formula  system  theory  remark  (+4/+3) charge transition level above the VBM of amorphous In<sub>2</sub>O<sub>3</sub> [eV]
V_O plus 2 N replacing 2 neighboring O, near the a-HfO<sub>2</sub>/a-In<sub>2</sub>O<sub>3</sub> heterointerface  0.6 Å from interface 1 on the amorphous In<sub>2</sub>O<sub>3</sub> side  HISS  one site in one model; the defect moves or rebonds away from this site; a nearby site is lower; a lower state of another sort isn't counted; includes a wider rearrangement of the stack; an unsure charge correction; the same calculation in HSE06 missed its lab check  1.15